Computed values

| Compound | Space group | Case | Functional | Remark | Static permittivity | lab value |
|---|---|---|---|---|---|---|
| magnesium orthogermanate (Mg2GeO4) | #36 | on the lattice of Mg2SiO4 | PBEsol | - | 14.2 | - |
| InGa2P2As | I-4m2 | - | PBEsol | doubtful | 14.8 | - |
| YSc4InN6 | P3m1 | - | PBEsol | doubtful | 53.9 | - |
| Sr2GeN2F2 | #164 | - | r2SCAN+D3(BJ) | - | 6.8 | - |
| stannite copper zinc silicon sulfide | - | - | PBEsol | doubtful | 10.0 | - |
| CaMg5Se6 | #8 | - | r2SCAN | - | 6.7 | - |
| cesium bromide (CsBr) | #194 | - | PBEsol | - | 5.5 | CsBr (CsCl type, Pm-3m): static permittivity = 6.5 (at 970 kHz) |
| Cs3F2I | #164 | - | PBEsol | - | 9.5 | - |
| BaCuAgO2 | #15 | - | PBEsol | - | 17.3 | - |
| CsRbNaIrCl6 | #216 | - | r2SCAN | - | 6.7 | - |
| CsBrF2 | #166 | -0.75% biaxial strain in the (0001) plane | PBEsol | - | 7.7 | - |
| Mg3BeSe4 | #215 | - | LDA | - | 7.6 | - |
| ordered Ba0.25Sr0.75IBr | #6 | - | PBEsol | - | 10.9 | - |
| ordered ZnAl0.75Ga0.25AsO | #1 | - | PBEsol | doubtful | 15.7 | - |
| ordered Ba0.5Sr0.5SnN2 | #82 | - | r2SCAN | - | 16.1 | - |
| KGaPH | #156 | - | PBEsol | - | 10.0 | - |